Simulation summary

According to DFT-HSE06, trigonal Ti₂VSiC₄ [P3m1] (on the lattice of TaTi2SiC4) has a density of states N(E) averaged over approximately E_F ± 0.2 eV of 0.200 states/eV per atom. According to HISS, orthorhombic Li₂KF₃ [Immm] (-1.6% biaxial strain in the (010) plane) (remark: without LO-TO splitting) has a highest optical phonon frequency at Γ of 514 cm⁻¹. At the DFT-HSE06 level, trigonal Mo₂W₂TiC₅ [P3m1] shows a net magnetization of 0.05 μB/atom. According to r²SCAN+rVV10, tetragonal Sc₄In₃YTe₄ [I4mm] (remark: doubtful: it includes the strain energy of another functional's geometry) has an enthalpy of formation of -0.57 eV/atom.